Calculated properties

## F⁻-induced Si–Si bond scission in the silicon model cluster SiF3–SiH(SiH3)2 in water, 3 further explicit waters, etchant at 1 mol/L, associative path
PBE0-D3(BJ)/SMD//B3LYP-D4 results
remark: this method missed its lab check; in ωB97M-V/SMD it lies below a neighboring minimum, so is no barrier from that side
G(TS4) − G(separated reactants) at 25 °C (TS4 involving 2 H transfers): 6.8 kJ/mol

## Si–N bond cleavage in Si(CH3)(NH2)2-NHSiH3 (a cluster model of SiCN) by aqueous F⁻ in the presence of NH4⁺, 3 further explicit waters, etchant at 1 mol/L, its parts already together, associative path
r2SCAN-D4/SMD//B3LYP-D4 results
remark: this method missed its lab check
Gibbs free energy of the fourth transition state (Si-N bond cleavage) relative to the separated reactants at 25 °C: 28.8 kJ/mol
Gibbs free energy of the product complex relative to the separated reactants at 25 °C: -35.6 kJ/mol

## aqueous-phase oxidation of Zn(OH)(H2O)2-TeH (a model cluster for ZnTe) with Br2 at the Zn-Te bond, 3 further explicit waters, etchant at 1 mol/L, multistep oxidation
LC-ωPBE-D3(BJ)/SMD//B3LYP-D4 results
remark: this method missed its lab check; the vibrations don't confirm a saddle; includes the metal's uptake of water; the metal may hold too few waters
Gibbs energy of the fourth transition state relative to the separated reactants (Zn-Br forms and Zn-Te breaks, 25 °C): -149.7 kJ/mol

## Ge–N bond cleavage in GeF3-NH2 (a cluster model of the oxidized germanium nitride surface) by F⁻ in aqueous solution, 3 further explicit waters, etchant at 1 mol/L, associative path
r2SCAN-D4/SMD//B3LYP-D4 results
remark: this method missed its lab check
Gibbs free energy of TS4 (Ge–F bond formation) relative to the separated reactants at 25 °C: -43.3 kJ/mol
free energy ΔG of the fourth reaction intermediate referenced to infinitely separated reactants (adduct, 25 °C): -115.1 kJ/mol
relative free energy ΔG of the Ge–N bond-breaking transition state TS5 at 25 °C (separated reactants taken as zero): -40.7 kJ/mol
Gibbs free energy of the product complex relative to the separated reactants at 25 °C: -105.4 kJ/mol

## the aqueous cleavage of the Si-O bond of SiF3-OZr(OH)3 (a cluster model of a silicate of Zr) by water, 3 further explicit waters, in pure water, associative path
LC-ωPBE-D3(BJ)/SMD//B3LYP-D4 results
remark: this method missed its lab check; in ωB97M-V/SMD it lies below a neighboring minimum, so is no barrier from that side; includes the metal's uptake of water; the metal may hold too few waters; forms with a further bridge, which can be much lower, were left out
ΔG‡ of TS4 (H transfer) measured from the separated reactants at 25 °C: -29.5 kJ/mol

## F⁻-mediated scission of the Si-Si σ bond in SiF3-SiF3 in water (cluster model of silicon), 3 further explicit waters, etchant at 1 mol/L, associative path
ωB97M-V/C-PCM//B3LYP-D4 results
remark: this method missed its lab check; in ωB97M-V/SMD it lies below a neighboring minimum, so is no barrier from that side
ΔG‡ of TS4 (H transfer) measured from the separated reactants at 25 °C: -59.6 kJ/mol
Gibbs energy of the fifth transition state relative to the separated reactants (Si-O forms and 2 H transfers, 25 °C): -58.0 kJ/mol

## the aqueous cleavage of the Si-N bond of SiF3-NHSi(OH)3 (a cluster model of silicon nitride) by water, 3 further explicit waters, in pure water, associative path
r2SCAN-D4/SMD//B3LYP-D4 results
remark: this method missed its lab check; no saddle was found, so a constrained structure stands in for it
Gibbs free energy of the fourth transition state (Si-N bond cleavage) relative to the separated reactants at 25 °C: -21.5 kJ/mol

## Hf-O bond breaking by H3PO4(aq) in HfO2 modeled as a Hf(OH)3-OHf(OH)3 cluster, 1 further explicit water, etchant at 1 mol/L, a path on which the metal first binds the new group
r2SCAN-D4/SMD//B3LYP-D4 results
remark: this method missed its lab check; includes the metal's uptake of water; the metal may hold too few waters; forms with a further bridge, which can be much lower, were left out
Gibbs free energy of the fourth transition state (Hf-O bond cleavage) relative to the separated reactants at 25 °C: -71.1 kJ/mol
Gibbs free energy of the product complex relative to the separated reactants at 25 °C: -77.3 kJ/mol

## breaking of the Si-N bond in a cluster model of SiCN, Si(CH3)(NH2)2-NHSiH3, on reaction with H2F3⁻ in the aqueous phase, 3 further explicit waters, etchant at 1 mol/L, associative path
r2SCAN-D4/SMD//B3LYP-D4 results
remark: this method missed its lab check; in ωB97M-V/SMD it lies below a neighboring minimum, so is no barrier from that side
ΔG‡ of TS4 (H transfer) measured from the separated reactants at 25 °C: -44.7 kJ/mol

## the aqueous cleavage of the Si-O bond of SiF3-OSi(OH)3 (a cluster model of SiO2) by water (helped by acetic acid), 3 further explicit waters, etchant at 1 mol/L, associative path
LC-ωPBE-D3(BJ)/SMD//B3LYP-D4 results
remark: this method missed its lab check
Gibbs free energy of the fourth transition state (Si-O bond cleavage) relative to the separated reactants at 25 °C: 34.8 kJ/mol
Gibbs free energy of the product complex relative to the separated reactants at 25 °C: 26.1 kJ/mol

## Si-N bond breaking by H3PO4(aq) in SiCN modeled as a SiF3-N(CH3)2 cluster, 3 further explicit waters, etchant at 1 mol/L, associative path
PBE0-D3(BJ)/SMD//B3LYP-D4 results
remark: this method missed its lab check; no saddle was found, so a constrained structure stands in for it
Gibbs free energy of the fourth transition state (Si-N bond cleavage) relative to the separated reactants at 25 °C: 8.2 kJ/mol

## breaking of the Si-O bond in a cluster model of SiO2, Si(OSiH3)F2-OSiH3, on reaction with HF2⁻ in the aqueous phase, 2 further explicit waters, etchant at 1 mol/L, associative path
ωB97M-V/C-PCM//B3LYP-D4 results
remark: this method missed its lab check
Gibbs free energy of the fourth transition state (Si-O bond cleavage) relative to the separated reactants at 25 °C: 4.9 kJ/mol
Gibbs free energy of the product complex relative to the separated reactants at 25 °C: -4.9 kJ/mol

## aqueous reaction Si(NH2)2F-N(SiH3)2 + H2PO4⁻ (Si–N scission, SiN_x cluster model), 3 further explicit waters, etchant at 1 mol/L, associative path
ωB97M-V/SMD//B3LYP-D4 results
remark: this method missed its lab check; in ωB97M-V/SMD it lies below a neighboring minimum, so is no barrier from that side
ΔG‡ of TS4 (H transfer) measured from the separated reactants at 25 °C: -26.5 kJ/mol

## silicon nitride wet-etch step in which water, aided by H3PO4, cleaves the Si-N bond of the model cluster SiF3-NHSi(OH)3 in aqueous solution, 3 further explicit waters, etchant at 1 mol/L, associative path
ωB97M-V/C-PCM//B3LYP-D4 results
remark: this method missed its lab check; in ωB97M-V/SMD it lies below a neighboring minimum, so is no barrier from that side
ΔG‡ of TS4 (H transfer) measured from the separated reactants at 25 °C: -24.2 kJ/mol
G(TS5) − G(separated reactants) at 25 °C for the step with 2 H transfers: 31.6 kJ/mol

## aqueous-phase oxidation of Ga(OH)2(H2O)-AsH2 (a cluster representing GaAs) at the Ga-As bond by the HO2⁻ ion, 3 further explicit waters, etchant at 1 mol/L, multistep oxidation
ωB97M-V/C-PCM//B3LYP-D4 results
remark: this method missed its lab check; includes the metal's uptake of water; the metal may hold too few waters
ΔG_TS4 relative to infinitely separated reactants (Ga-As broken, 2 H transferred), 25 °C: -253.5 kJ/mol